First-principles data

Within r2SCAN, K2MgH4 (space group I4/mmm) is found to have an optical dielectric constant calculated with r2SCAN of 2.96.
Within r2SCAN, monoclinic La₂Ti₂SiO₉ (space group C2/m) is found to have an optical dielectric constant calculated with r2SCAN of 4.54.